Computed values

crystal; symmetry; functional; bulk over shear modulus; longitudinal sound speed [km/s]; transverse sound speed [km/s]; mean sound speed [km/s]; Debye temperature [K]; minimum lattice thermal conductivity [W/(m K)]; measured
ZnP2; Pna21; DFT (r2SCAN); 1.62; 6.26; 3.64; 4.04; 446; 1.0; ZnP2 (α, P41212): Debye temperature 465 K